| compound | space group | experiment | theory | result |
|---|---|---|---|---|
| Zr6BeB11 | P-62m | - | r2SCAN | ρ 5.94 g/cm³; formation energy ΔEcp relative to the most competing phases -3 meV per atom; crystal binding energy relative to isolated atoms 6.90 eV atom⁻¹; electronic DOS g(EF) 0.11 per eV per atom |
| Y4TeSe3 | I4/mmm | - | r²SCAN+rVV10 | ρ 5.96 g/cm³; formation energy ΔEcp relative to the most competing phases 67 meV per atom; crystal binding energy relative to isolated atoms 5.36 eV atom⁻¹; electronic DOS g(EF) 0.49 per eV per atom |
| trigonal silicon carbide (SiC) | No. 164 | SiC (6H, P63mc): density 3210 kg/m³ (300 K); SiC (β (cubic), F-43m): cohesive energy 6.34 eV per atom | r2SCAN | ρ 3.17 g/cm³; crystal binding energy relative to isolated atoms 6.34 eV atom⁻¹ |
| monoclinic CuNiCo₆B₄ | No. 6 | - | r2SCAN | ρ 8.29 g/cm³; formation energy ΔEcp relative to the most competing phases 74 meV per atom; crystal binding energy relative to isolated atoms 5.27 eV atom⁻¹; electronic DOS g(EF) 0.40 per eV per atom |
| hexagonal PdSc₂Ge₃ | No. 194 | - | r2SCAN | ρ 6.30 g/cm³; formation energy ΔEcp relative to the most competing phases 111 meV per atom; crystal binding energy relative to isolated atoms 4.65 eV atom⁻¹; electronic DOS g(EF) 0.31 per eV per atom |
| tetragonal BiAgNdLi₂ | No. 129 | - | r2SCAN | ρ 7.12 g/cm³; electronic DOS g(EF) 0.422 per eV per atom |
| rhombohedral InSiTe₃ | No. 148 | - | r²SCAN+rVV10 | ρ 5.58 g/cm³; formation energy ΔEcp relative to the most competing phases -39 meV per atom; crystal binding energy relative to isolated atoms 3.29 eV atom⁻¹ |
| orthorhombic ordered Zr₀.₅Ti₀.₅ | No. 51 | - | r2SCAN | ρ 5.67 g/cm³; crystal binding energy relative to isolated atoms 5.14 eV atom⁻¹; electronic DOS g(EF) 0.905 per eV per atom |